First-principles data

| Crystal | Space group | Method | Crystal density [g cm⁻³] | E_compound − E_competing phases [meV atom⁻¹] | DOS at EF [per eV per atom] |
|---|---|---|---|---|---|
| As2CsPd2 | C2/m | PBEsol | 6.41 | -44 | 0.29 |